Simulation summary

YRu2O6 [P-31m], (10-11) surface; r2SCAN meta-GGA; surface energy 1.13 J/m²